Within PET-OMat-S (machine-learned potential), LiMg$_{2}$ScTe$_{4}$ (No. 42) is found to have a volume per atom of 34.3 Å^3/atom.
Within DFT (r2SCAN), a neutral $\mathrm{V_{Cs}}$ center in CsMnBr$_{3}$ (No. 194) (30-atom cell) (remark: not the ground state) is found to have a mean radial displacement of the defect's first coordination shell (positive outward) of 0.043 Å and a maximum host-atom displacement of 0.058 Å.
Within DD-RSH-CAM, a neutral Zr-on-Sc antisite (site 1 of 2) in Sc2PbZrO6 (R3) (70-atom cell) is found to have a calculated widest gap in the density of states around E$_{F}$ of 3.136 eV, a calculated energy gap between occupied and unoccupied states of 1.922 eV, a net μ$_{spin}$ per cell of 1 μ_B and a max. atomic spin moment m$_{s}$ of 0.272 μ_B.
YNiZn$_{3}$(100) surface (No. 11) (12.1 Å film) was studied in r2SCAN+rVV10, where its specific surface energy equals 1.27 J m⁻².
V$_{7}$Ge(100) surface (No. 139) (10.5 Å film) was studied in AM05, where its D(E) averaged from about 0.2 eV below to about 0.2 eV above E$_{F}$ equals 1.357 states/eV per atom.
Within DFT (r2SCAN), a $\mathrm{Ga_{Cd}}$ center (next to 3 S and 1 Se) in Cd$_{2}$Zn$_{3}$SSe$_{4}$ (No. 160) (1 in 8) (remark: doubtful) is found to have an energy of substitution of 1.28 eV.
ZrNb$_{3}$N$_{4}$ (No. 187) was studied in DFT (r2SCAN), where its formation energy per atom equals -1.44 eV atom⁻¹.
Within hybrid DFT (HSE06), the (11-20) surface of In2Ga2PSb3 (P3m1) (6.5 Å film) is found to have a calculated electronic band gap of 1.17 eV.
In$_{2}$Sn$_{5}$ (No. 71) was studied in HSE12, where its D(E) averaged from about 0.2 eV below to about 0.2 eV above E$_{F}$ equals 0.444 states/eV per atom.
Within r2SCAN+SOC, Zr$_{2}$NbBi(110) surface (No. 123) (7.8 Å film) (remark: doubtful: it includes the strain energy of another functional's geometry) is found to have a specific surface energy of 1.31 J m⁻².
Nb$_{3}$Ru$_{4}$Cu(100) surface (No. 139) (4.4 Å film) was studied in r2SCAN+rVV10+SOC, where its workfunction equals 4.57 eV.
La$_{6}$AgGa (No. 139) was studied in DFT (PBEsol), where its volume per atom equals 29.8 Å^3/atom.
Br substituting for S (site 4 of 4) in Ta2WMoS8 (Imm2) (1 in 16) was studied in rVV10, where its energy of substitution equals 0.90 eV.
Within hybrid DFT (HSE06), a neutral $\mathrm{V_{S}}$ center (next to 3 Zr) in ZrMoS$_{2}$Te$_{2}$ (No. 156) (24-atom cell) is found to have a D(E) averaged from about 0.4 eV below to about 0.4 eV above E$_{F}$ of 0.205 states/eV per atom.
Within optPBE-vdW, a neutral $\mathrm{Bi_{i}}$ center in Ir$_{2}$BiO$_{6}$ (No. 162) (27-atom cell, from the pure elements) (remark: not the ground state; doubtful: it includes the strain energy of another functional's geometry) is found to have a defect formation enthalpy ΔH$_{f}$ of 2.56 eV.
Al$_{12}$CoNi$_{2}$ (No. 12) was studied in DFT (PBEsol), where its formation energy per atom equals -0.19 eV atom⁻¹.
Within DFT (PBEsol), a $\mathrm{Ga_{Al}}$ center in MgY$_{2}$Al (No. 123) (1 in 8) is found to have an energy of substitution of -0.32 eV.
InGa$_{2}$AlO$_{6}$(11$\bar{2}$0) surface (No. 148) (7.8 Å film) was studied in hybrid DFT (HSE06), where its specific surface energy equals 1.23 J m⁻².
MnNi$_{5}$Zn$_{6}$(001) surface (No. 71) (11.3 Å film) was studied in HISS, where its calculated electronic band gap equals 0.00 eV.
Cs3PtO4 (I4/mmm) was studied in MACE-MPA-0 (machine-learned potential), where its volume per atom equals 24.4 Å^3/atom.
A neutral $\mathrm{Cu_{Ni}}$ center (site 1 of 2) in Ni$_{2}$CuAl$_{3}$ (No. 11) (24-atom cell) was studied in DFT-LDA, where its D(E) averaged from about 0.4 eV below to about 0.4 eV above E$_{F}$ equals 0.274 states/eV per atom.
Within HISS, the (001) surface of Cu2ZrS3 (C2/m) (12.8 Å film) (remark: doubtful: it includes the strain energy of another functional's geometry) is found to have a specific surface energy of 0.36 J m⁻².
Within PET-OMat-S (machine-learned potential), MgHfNiZn (No. 216) is found to have a bulk elastic modulus of 105 GPa.
Y$_{6}$PdBi$_{2}$(10$\bar{1}$0) surface (No. 189) (14.5 Å film) was studied in DFT (PBEsol), where its specific surface energy equals 0.96 J m⁻².